First-principles data

| formula | symmetry | case | method | remark | limiting barrier from rutile TiO2 by HSE06 [eV] | barrier for holes from rutile TiO2 by HSE06 [eV] | barrier for electrons from rutile TiO2 by HSE06 at the most stable face [eV] |
|---|---|---|---|---|---|---|---|
| (110) tetragonal MgGa2SiN4 surface | I-42m | - | band alignment (HSE06, as a correction to r2SCAN+rVV10) | from the mean of two faces 0.9 eV apart | -1.70 | -1.70 | 2.72 |
| scheelite-type LuVO4 | I41/a | (001) surface | band alignment (HSE06, as a correction to r2SCAN+rVV10) | - | 0.15 | 0.15 | 0.64 |
| (110) cubic ordered ZnTe0.75Se0.25 surface | P-43m | - | band alignment (HSE06, as a correction to r2SCAN+rVV10) | - | -2.61 | -2.61 | 1.37 |
| (001) tetragonal MgZrN2 surface | I4_1/amd | - | band alignment (HSE06, as a correction to r2SCAN+rVV10) | - | -3.55 | -3.55 | 1.70 |
| (11-20) trigonal Ba8Ti3Nb4O24 surface | P3m1 | - | band alignment (HSE06, as a correction to r2SCAN+rVV10) | a learned potential puts a cut that couldn't be used 0.31 J/m² lower | -1.30 | -1.30 | 1.48 |
| (110) monoclinic Cu3TaTeSe2S surface | Cm | - | band alignment (HSE06, as a correction to r2SCAN+rVV10) | - | -3.49 | -3.49 | 2.23 |
| (110) tetragonal ZnBeSi2N4 surface | I-4 | - | band alignment (HSE06, as a correction to r2SCAN+rVV10) | from the mean of two faces 0.9 eV apart | -1.08 | -1.08 | 2.50 |
| (100) monoclinic KTaSBr4 surface | C2 | - | band alignment (HSE06, as a correction to r2SCAN+rVV10) | - | -0.91 | -0.91 | 0.34 |